Calculated properties

formula	symmetry	case	theory	nearest-neighbour In–N distance, charge state -3 [Å]	distance of the In atom from the lattice site, charge -3 [Å]	nearest-neighbour In–N distance, charge state -5 [Å]	distance of the In atom from the lattice site, charge -5 [Å]
silicon carbodiimide nitride	Aea2, orthorhombic	In_C	DD-RSH-CAM	1.97	1.16	2.01	1.37